Simulation summary

With LAK on r2SCAN geometries, we obtain for an O vacancy (charge +1; the missing O was bonded to 1 In and 3 Zn; nearest metals Zn at 1.9 Å, Zn at 2.0 Å, Zn at 2.4 Å, In at 2.6 Å and Zn at 3.1 Å) in amorphous indium zinc oxide with an atomic In:Zn ratio of 1:3 (remark: not checked against measurements; a learned potential made the glass; it may ionize in a larger cell; this form is never the stable one in HSE06) a standard deviation σ of the entire In, Ga and H hyperfine pattern in ESR of 17.2 mT, an overall ESR hyperfine broadening from In, Ga and H nuclei (standard deviation σ, single dominant nucleus excluded) of 14.7 mT and a spin PR (fraction of the ~150-atom supercell) of 0.114.
Calculations on an In atom (with a share of the trapped electrons; neighbours O at 2.08, 2.11, 2.21 and 2.42 Å; nearest metal In at 2.91 Å; 3.49 Å from the defect) at interstitial H (charge -1; as a hydroxyl; nearest metals Ga at 2.4 Å, In at 2.4 Å, Zn at 2.6 Å, In at 2.8 Å and In at 3.1 Å) in amorphous In-Ga-Zn oxide (In:Ga:Zn = 10:1:1) with DFT (r2SCAN) (remark: a learned potential made the glass; metals trap two of the electrons, and in HSE06 such forms are almost never as stable as charge +1; includes a lasting rearrangement of the glass) yield a number of s electrons gained within the atom's sphere on introducing the defect of 0.10.
With HSE06 on r2SCAN+rVV10 geometries, we obtain for a freestanding Hf0.5Zr0.5O2 membrane with (001) faces and 6 cation layers, derived from the polar oIII polymorph (Pca2_1) (c-axis polarization, alternating hafnium and zirconium planes, uptake of 3 H2O per face, negative face gaining 1 H⁺ from the positive face, both per 26 Å² cell) (remark: not checked against measurements; some molecules are loosely bound and turn easily; sensitive to the arrangement of H) a vacuum level offset ΔE_vac (positive polar face minus negative polar face) of 1.06 eV.
Calculations on the gas-phase EI fragmentation pathway Fe(C4H6)(CO)3 + e⁻ → [Fe(C4H6)(CO)2]⁺ + CO + 2e⁻ (ligand: butadiene) with PBE0-D3(BJ)//ωB97X-D3(BJ) (remark: not checked against measurements; the double hybrid and the other functionals disagree; a ground state's spin is unsure) yield a thermochemical threshold at 0 K of 8.56 eV.
Calculations on the reaction O-H* + MoO2(acac)2 → O-MoO(OH)(acac)2* (MoO2(acac)2 = bis(acetylacetonato)dioxomolybdenum) on amorphous TiO2 film surface with an areal OH density of 4.1/nm² (lateral cell area: 1.46 nm²) with HSE06-D3(BJ)//r2SCAN+rVV10 (remark: not checked against measurements; one patch of a glass that a learned potential made) yield an E(adsorbed products) − E(separated reactants) of -1.24 eV.
With rev-vdW-DF2, we obtain for solid-state Mn(CO)5Cl (molecular crystal, space group Pnma, Z = 4) (remark: this method missed its lab check on differences between like compounds; this functional's sublimation energies depend on the pseudopotentials) a static sublimation energy without vibrational contributions of 81.9 kJ/mol, a subl. enthalpy (298 K) of 77.0 kJ/mol, a cohesive energy of the crystal relative to unrelaxed molecules of 85.1 kJ/mol and a negative of the intramolecular strain energy in the crystal of -3.2 kJ/mol.
With r2SCAN-D4//ωB97X-D3(BJ), we obtain for gaseous [InH3]2 (name: indium trihydride dimer) (remark: not checked against measurements) a first vertical ionization energy of 9.97 eV, an adiabatic IE to a weakly bound cationic complex of fragments of 7.79 eV, an adiabatic EA with rearrangement of the anion of 1.03 eV and a VDE of the anion after isomerisation of 3.11 eV.
With HSE06 on r2SCAN geometries, we obtain for an O atom (bonded to 4 In; 3.21 Å from the defect) at an O vacancy (charge +2; the missing O was bonded to 4 In; nearest metals In at 2.4 Å, In at 2.5 Å, In at 2.6 Å, In at 3.1 Å and In at 3.2 Å) in amorphous indium gallium oxide with an atomic In:Ga ratio of 3:1 (remark: such values missed their lab check; a learned potential made the glass; includes a lasting rearrangement of the glass) a ¹⁷O quadrupolar coupling constant C_Q of 3.79 MHz.